Computed values

When BaAg2 in P6/mmm is calculated with r2SCAN meta-GGA, the shear modulus is 16.3 GPa, the Young's modulus is 42.5 GPa, the Poisson ratio is 0.31, the density is 6.57 g/cm³, the hydrostatic bulk modulus is 34.4 GPa and the universal anisotropy index is 0.32.
When Ba2TaNb4O9 in P4/mmm is calculated with r2SCAN meta-GGA, the shear modulus is 117 GPa, the Young's modulus is 293 GPa, the Poisson ratio is 0.25, the density is 7.54 g/cm³, the hydrostatic bulk modulus is 192 GPa and the universal anisotropy index is 0.22.
When Y4Ni3Au in Pmm2 is calculated with r2SCAN meta-GGA, the shear modulus is 25.2 GPa, the Young's modulus is 68.7 GPa, the Poisson ratio is 0.36, the density is 7.19 g/cm³, the hydrostatic bulk modulus is 82.2 GPa and the universal anisotropy index is 0.50.
When In2AlP3 in I-4m2 is calculated with r2SCAN meta-GGA, the shear modulus is 39.0 GPa, the Young's modulus is 99.8 GPa, the Poisson ratio is 0.28, the density is 4.06 g/cm³, the hydrostatic bulk modulus is 75.4 GPa and the universal anisotropy index is 0.57.
We ran r²SCAN+rVV10 on C4H8Cl2CoO2 in C2/c and found that its shear modulus is 10.5 GPa, its Young's modulus is 26.8 GPa, its Poisson ratio is 0.27, its density is 2.08 g/cm³, its hydrostatic bulk modulus is 17.2 GPa and its universal anisotropy index is 1.8.
When La2Ir5Ga4 in Fmmm is calculated with r2SCAN meta-GGA, the shear modulus is 59.5 GPa, the Young's modulus is 158 GPa, the Poisson ratio is 0.33, the density is 12.2 g/cm³, the hydrostatic bulk modulus is 149 GPa and the universal anisotropy index is 0.21.
When Bi5Al3Br12 in R-3c is calculated with r²SCAN+rVV10, the shear modulus is 5.4 GPa, the Young's modulus is 14.7 GPa, the Poisson ratio is 0.37, the density is 5.17 g/cm³, the hydrostatic bulk modulus is 19.1 GPa and the universal anisotropy index is 0.80.
We ran r²SCAN+U on LiFeSi2O6 pyroxene in C2/c and found that its shear modulus is 66.0 GPa, its Young's modulus is 167 GPa, its Poisson ratio is 0.27, its density is 3.41 g/cm³, its hydrostatic bulk modulus is 117 GPa and its universal anisotropy index is 0.63.
When CaB4S7 in Pmn2_1 is calculated with r2SCAN meta-GGA, the shear modulus is 48.2 GPa, the Young's modulus is 114 GPa, the Poisson ratio is 0.18, the density is 2.69 g/cm³, the hydrostatic bulk modulus is 59.2 GPa and the universal anisotropy index is 0.20.
We ran r2SCAN meta-GGA on Mg3In in P6_3/mmc and found that its shear modulus is 13.8 GPa, its Young's modulus is 37.6 GPa, its Poisson ratio is 0.36, its density is 3.51 g/cm³, its hydrostatic bulk modulus is 44.2 GPa and its universal anisotropy index is 0.53.
We ran r2SCAN meta-GGA on CaFeB4 in Pbam and found that its shear modulus is 184 GPa, its Young's modulus is 414 GPa, its Poisson ratio is 0.12, its density is 4.09 g/cm³, its hydrostatic bulk modulus is 181 GPa and its universal anisotropy index is 0.08.
We ran r2SCAN meta-GGA on V2Pd6Pt in C2/m and found that its shear modulus is 78.6 GPa, its Young's modulus is 207 GPa, its Poisson ratio is 0.32, its density is 11.8 g/cm³, its hydrostatic bulk modulus is 186 GPa and its universal anisotropy index is 0.76.